gaseous Ag(nacnac), nacnac: N,N'-dimethyl-2,4-pentanediiminato | PBE0-D3(BJ) | dipole moment 0.94 D | HOMO energy -5.02 eV | calculated HOMO-LUMO gap 3.65 eV | zero-point energy 506.2 kJ/mol | standard entropy at 298 K 454 J/(mol K) | harmonic wavenumber of the strongest infrared band 1536 cm-1
gas-phase reaction of Pt(CH3)2 with H2O giving the oxidative-addition product PtH(CH3)2(OH) | PBE0-D3(BJ)//ωB97X-D3(BJ) (remark: the same calculation in ωB97M-V missed its lab check on transition metals' reaction enthalpies) | reaction enthalpy at 298 K 6.4 kJ/mol
solid Zr(mmp)2(OtBu)2, molecular crystal, space group P212121, 4 formula units per primitive cell, an ordered model of a disordered crystal | PBE0-D4//rev-vdW-DF2 (remark: the same calculation in rev-vdW-DF2 missed its lab check on differences between like compounds) | static sublimation energy (no vibrations) 108.8 kJ/mol | sublimation enthalpy at 298 K (estimated as the static energy minus 2RT) 103.8 kJ/mol | D4 dispersion part of the static sublimation energy 123.7 kJ/mol
the gas-phase dissociative ionization e⁻ + ZrEtCl3 → ZrCl3⁺ + C2H5 + 2 e⁻ | r²SCAN-D4//ωB97X-D3(BJ) (remark: not checked against measurements) | thermochemical threshold energy at 0 K 10.41 eV
gas-phase DEA reaction TaI4 + e⁻ → TaI3 + I⁻ | B2GP-PLYP-D3(BJ)//ωB97X-D3(BJ) (remark: not checked against measurements; a ground state's spin is unsure) | thermochemical threshold energy at 0 K 0.50 eV
gaseous PO2Br⁻, doublet, anion of: bromodioxophosphorus | ωB97X-D3(BJ) | P-O distance (center to ligand) 1.487 Å | P-Br distance 2.408 Å | Br-P-O angle 107 degrees | O-P-O angle 125 degrees
bare monoclinic ZrO2(-111), surface Zr atom (bonded to 6 O, and to Cl of the adsorbate; 1.3 Å below the adsorbate-free surface's top heavy atom) beside the adsorbed product of the step MoO2Cl2 → MoO2Cl* + Cl*, coverage 0.75 per nm² | HSE06 ΔSCF on r²SCAN+rVV10 geometries (remark: its lab check passed, but had no case like this; the product may have lower forms; less sure for a transition metal in a compound) | core-level Zr 3d5/2 binding-energy shift (relative to the substrate's own line) 0.04 eV
P in place of one Al atom 4.9 Å below the Al/Sc-terminated Al3Sc(111) surface | RPBE on rescaled rev-vdW-DF2 geometries (remark: the same calculation in rev-vdW-DF2 missed its lab check on pure metals) | substitution energy (P taken from gaseous PH3 minus 3/2 H2, Al returned to solid Al) 0.19 eV
gallium nitride (GaN), Va_N–Mg_Ga complex, charge +1, spin 1/2, about Cs symmetry, nucleus: Ga with 3 N at 1.89 Å, 3.55 Å from the atom with the most spin | HSE06 (remark: this charge is never the stable one; the isotropic part lacks core polarization) | isotropic ⁶⁹Ga hyperfine coupling a -5.81 MHz | axial ⁶⁹Ga hyperfine coupling b (A∥ = a + 2b) 22.8 MHz
OH-terminated m-HfO2(-111) (terminal OH: 2.3 nm⁻², bridging OH: 2.3 nm⁻²), Cl atom (bonded to Si, and to Hf of the surface; Cl-Si 2.26 Å, Cl-surface Hf 2.70 Å) of intact adsorbed SiCl4, adsorbed at an areal density of 0.76/nm² | r²SCAN on r²SCAN+rVV10 geometries (remark: at best metastable, as a reacted form is lower) | Bader charge of Cl (ground state) -0.72 e | Bader charge of Cl (with the core hole, counting its charge) 0.00 e | adsorbate's gain of Bader electrons with the core hole (which overstates the charge transfer) 0.16
Bi_P in single-layer phosphorene without substrate | rev-vdW-DF2 | most stable charge with Fermi level in mid gap 0.00 e
bare Si(100), with buckled dimers (p(2×2)), etch step CCl4(g) → CCl (on 3 Si) + 3 Cl (each on 1 Si), with the surface's Si-Si parted (CCl4 breaking its C-Cl bond), 1.18 nm² cell | HSE06-D3(BJ)//r²SCAN+rVV10 (remark: not checked against measurements) | reaction energy (from the separated reactants to the product) -6.12 eV
substitutional S on Si sites at the (131) twin boundary in C54 TiSi2, 1.37 at./nm² of solute, a < b < c | PBEsol (remark: not checked against measurements) | segregation energy from the same sort of site in bulk TiSi2 (negative if bound) (most stable site) -0.24 eV
hexafluoroacetylacetone (enol) adsorbed on bare rutile SnO2(110), coverage 0.78 per nm², reacted: split into C5HO2F6 (on Sn) and H (on O), 1 O-H bond opened | r²SCAN+rVV10 (remark: not checked against measurements; depends on the slab's thickness; other products may be lower) | reactive adsorption energy from the gas (negative if exothermic) -3.24 eV
tetragonal cesium copper selenide (CsCu4Se3) (P4/mmm), relaxed using the r2SCAN functional | r²SCAN + Boltzmann transport with a constant relaxation time (remark: this method missed its lab check on Hall coefficients for a constant mean free path; so anisotropic that a polycrystal's value can lie far from the mean) | ordinary weak-field Hall coefficient at 295 K (negative if electron-like) (field along a) 6.70 ×10⁻¹⁰ m³/C | ordinary weak-field Hall coefficient at 295 K (negative if electron-like) (field along c) 4.68 ×10⁻¹⁰ m³/C | ordinary weak-field Hall coefficient at 295 K (negative if electron-like) (averaged over directions) 6.03 ×10⁻¹⁰ m³/C
antiperovskite Ni3CdN, relaxed using the r2SCAN functional | PBEsol | mean Fermi velocity 3.20 ×10⁵ m/s
bare Ru(0001) surface, surface Ru atom (bonded to 9 Ru, and to 2 C of the adsorbate; 0.2 Å above the adsorbate-free surface's top heavy atom) beside reacted tricarbonyl(1,3-cyclohexadiene)ruthenium (split into C8H8O2Ru (on Ru) and CO (on Ru)), adsorbed at an areal density of 0.99/nm² | r²SCAN on r²SCAN+rVV10 geometries (remark: other products may be lower) | Bader charge of Ru (ground state) 0.17 e | Bader charge of Ru (with the core hole, counting its charge) -0.14 e
pristine W(110), reaction AlEt3 → C6H14Al* + H* (by C-H scission; AlEt3 = triethylaluminium) at a full inhibitor layer of (dimethylamino)trimethylsilane (bound by SiMe3(NMe2) → SiC5H14N* + ½ H2; 2.0 per nm²), 1.48 nm² periodic slab model | r²SCAN+rVV10 | reacting C-H distance at the transition state 1.64 Å | reacting H-W distance at the transition state 1.84 Å | reacting C-W distance at the transition state 2.28 Å
orthorhombic IrF6 | RPBE//rev-vdW-DF2 (remark: not checked against measurements; open d shells are described poorly without a U) | harmonic enthalpy of formation at 298 K (from solid Ir and F2 gas at 1 bar) -1.408 eV/atom
gas-phase dissociative electron attachment e⁻ + Sc(SiMe3)Cl2 → Sc(SiMe3)Cl⁻ + Cl | B2GP-PLYP-D3(BJ)//ωB97X-D3(BJ) (remark: not checked against measurements; a ground state's spin is unsure) | thermochemical threshold energy at 0 K 4.24 eV
exchange reaction NbF5(g) + SiH2Cl2(g) → NbHF4(g) + SiHCl2F(g) | ωB97M-V//ωB97X-D3(BJ) | Eckart tunneling factor at the highest transition state (100 °C) 1 | Eckart tunneling factor at the highest transition state (200 °C) 1 | Eckart tunneling factor at the highest transition state (300 °C) 1 | Eckart tunneling factor at the highest transition state (400 °C) 1
CaTiO3 (perovskite) with vacancy concentrations of 1/8 V_Ti and 2/8 V_O per formula unit, lowest-energy config. found, stress = 0, SG P1, pseudocubic a ≤ b ≤ c | r²SCAN+rVV10 (remark: not checked against measurements; the cell is polar, so this may be a frozen ferroelectric's response; includes local shifts around the defects) | ionic polarization from formal charges 12.4 μC/cm²
Si2Cl6* → SiCl2SiCl3* + Cl* on the Si-terminated (10-11) surface of hexagonal MoSi2 | optB88-vdW//rev-vdW-DF2 (remark: the same calculation in rev-vdW-DF2 missed its lab check) | activation barrier from the adsorbed reactant 0.71 eV | energy of the transition state relative to the gas-phase reactant -0.01 eV
free-standing monolayer h-BN with one H-functionalized pore (six-atom ring vacancy, one H at each of the 6 rim sites) and a single HF molecule on the sheet | r²SCAN+rVV10 | zero-point correction to the energy relative to the free gas (at the transition state for passing through) 0.062 eV